First-principles data

Within r2SCAN, CaTiOF₄ (C2/c, #15) is found to have a density of 3.06 g/cm³ and a cohesive energy of 5.71 eV/atom.